Within harmonic transition-state theory on RPBE//rev-vdW-DF2, the reaction Mo(NH)F* → Mo(NH)* + F* on Mo/N-terminated β-Mo2N(001) (remark: the program warned about an electronic state) is found to have a log10(k_rev/s⁻¹) at 300 °C, per site at unit coverages of 9.5.

decomposition of adsorbed Al(CH3)I to adsorbed AlI and adsorbed CH3 on the Mo(321) surface was studied in harmonic transition-state theory on optB88-vdW//rev-vdW-DF2 (remark: the same calculation in rev-vdW-DF2 missed its lab check on barriers; no saddle, as the path falls straight to the products; a reactant or product has no intact minimum), where its log10(k_rev/s⁻¹) at 300 °C, per site at unit coverages equals 3.2.

Within harmonic transition-state theory on r²SCAN+rVV10//rev-vdW-DF2, SiH3OC(CH3)(CHC(CH3)(O))* → acac* + SiH3* on the Si-terminated PtSi(011) surface (b < a < c) (acac: acetylacetonate) (remark: the same calculation in rev-vdW-DF2 missed its lab check on barriers; the saddle is mainly another motion than the bond's breaking) is found to have a log10(k_rev/s⁻¹) at 300 °C, per site at unit coverages of -2.3 and a log10 of the reaction probability per incident gas molecule at 300 °C of 0.0.

H2O_ads + O_ads → 2 OH_ads over CoSi2(111) with Si termination was studied in harmonic transition-state theory on rev-vdW-DF2 (remark: this method missed its lab check on barriers; a lower minimum than the products' lies just after the saddle; no saddle, as the path falls straight to the products), where its log10(k_rev/s⁻¹) at 300 °C, per site at unit coverages equals 4.0.